Calculated properties

Calculations on the Vac_O defect in monoclinic HfO2 (charge -2, spin 1, on the O site with 4 Hf at a mean 2.20 Å, about C1 symmetry, nucleus: Hf with 6 O at 2.05 to 2.29 Å, 3.3 Å from the atom with the most spin) with r2SCAN on HSE06 geometries (remark: hardly checked against measurements for such a metal; the ground state is unsure; the orbital term is left out, and may be large; the isotropic part lacks core polarization) yield a ¹⁷⁷Hf Fermi contact hyperfine interaction of -9.79 MHz and a ¹⁷⁷Hf anisotropic hyperfine parameter b (A∥ = a + 2b) of -1.39 MHz.